Calculated properties

When Sc3Ir3Rh3Al2Ga (space group Imm2) is calculated with DFT (r2SCAN), the mean Al–neighbor distance (8 nearest neighbors) is 2.676 Å.

We ran DFT (r2SCAN) on V3Mn6Al2Ga (space group Immm) (remark: doubtful) and found that its mean Al–neighbor distance (8 nearest neighbors) is 2.621 Å.